Simulation summary

ZrPt₂Se₆ (#12), (001) biaxial strain, ε = +1.2% / TM / harmonic average of the effective mass of holes over crystal directions 0.524 m_e
MoCo₂Pt (#139), at 2.5 gigapascals / PBEsol / relative volume change -0.935 %
In₃AlNSb₃ (#156) / WC / density of states within about 0.2 eV of the Fermi energy 0.196 states/eV per atom
C10H4N2S2 (P-1) / r2SCAN+D3(BJ) (remark: without LO-TO splitting) / highest optical phonon frequency at Γ 3217 cm⁻¹
C₅FeO₅ (#15), at 3 gigapascals / r2SCAN+rVV10 / average electron effective mass 3.24 m_e
AlMnNi2C (P4/mmm) / r²SCAN / heat of formation -0.18 eV atom⁻¹
LaPdInGa₂ (#44), (100) biaxial strain, ε = +1.5% / r²SCAN / unit-cell edge length a 4.322 Å / b-axis length 4.553 Å / lattice constant c 11.19 Å / ρ_calc 7.533 g/cm³ / avg. NN distance rNN 2.683 Å / minimum first-shell coordination distance d_min of In 2.661 Å
CsCl-type RhIn (#221), (110) biaxial strain, ε = +0.5% / PBEsol+DMFT / max. long-lived d moment (PM state) 0.086 μB / largest instantaneous d-shell moment m_inst 1.145 μB / quasiparticle mass enhancement factor m*/mb 1.145
potassium uranate (#139) / r²SCAN / static relative permittivity 11.9
indium nitride, [112̄0]–[11̄00] shear strain: +4.5% / vdW-DF3-opt1 / E_strained − E_unstrained 5.131 meV/atom / shear stress τ 2.364 GPa
Li₆MoO₆ (#148) / MS-PBEl / V/N 9.7 Å3/atom
U₂Cu₂In (#127) / MACE-MPA-0 (machine-learned potential) (remark: not the ground state) / lowest ω_opt(Γ) (< 0 if imaginary) 31.73 cm⁻¹
Hf3Nb4N7 (C2/m) / MACE-MPA-0 (machine-learned potential) / heat of formation -1.36 eV atom⁻¹
Mn2CoSi3 (Cmmm) / AM05 (remark: not the ground state) / density of states within about 0.2 eV of the Fermi energy 0.820 states/eV per atom / spin polarisation in the vicinity of the Fermi level -35.20 % / largest local spin magnetic moment μ_spin 1.477 μB
MnFeV3O10 (C2/m) / r²SCAN / magnetic moment per atom 0.00 μ_B/atom
LuInS3 (Cmc21) / r2SCAN+D3(BJ) / heat of formation -1.58 eV atom⁻¹